[PET-OMat-S+D3(BJ) (machine-learned potential)] 3C-SiC [F-43m]: total energy with respect to the P3m1 structure = -4.93 meV per atom